Calculated properties

With MACE-MPA-0 (machine-learned potential), we obtain for Hf2N2O [C2/m] a formation energy from the elements of -2.27 eV atom⁻¹.